We ran PBEsol on HSE06 geometries on the lanthanum–tantalum complex (La_Zr–Ta_Zr) in monoclinic ZrO2 (charge +1, spin 1/2, about C1 symmetry, nucleus: Ta with 7 O at 1.90 to 2.33 Å, part of the defect, 2.12 Å from the atom with the most spin) (remark: transition-metal guests' couplings missed their lab check; a lower, rearranged state exists; the PAW potential made test molecules' isotropic parts too large; the isotropic part lacks core polarization) and found that its ¹⁸¹Ta isotropic hyperfine constant a is -51.9 MHz.
We ran HSE06 on the tantalum–oxygen complex (Ta_Hf–O_i) in ordered Hf0.5Zr0.5O2 [Pc] (polar orthorhombic phase, Hf and Zr in alternate (001) planes, charge -2, spin 1/2, about C1 symmetry, nucleus: Ta with 8 O at 2.00 to 2.65 Å, part of the defect and with the most spin) (remark: transition-metal guests' couplings missed their lab check; much of the isotropic part may be the PAW potential's error; the PAW potential made test molecules' isotropic parts too large; the orbital term is left out, and may be large; the isotropic part lacks core polarization; in a test radical the isotropic part was over 25% off the all-electron value) and found that its ¹⁸¹Ta isotropic hyperfine constant a is -393 MHz.
We ran PBEsol on HSE06 geometries on the tantalum–hydrogen complex (Ta_Hf–H_i) in monoclinic HfO2 [P2_1/c] (charge +1, spin 1/2, about C1 symmetry, nucleus: Ta with 7 O at 2.06 to 2.19 Å and 1 H at 2.35 Å, part of the defect and with the most spin) (remark: transition-metal guests' couplings missed their lab check; this charge is never the stable one; much of the isotropic part may be the PAW potential's error; the PAW potential made test molecules' isotropic parts too large; the orbital term is left out, and may be large; the isotropic part lacks core polarization) and found that its ¹⁸¹Ta isotropic hyperfine constant a is -274 MHz.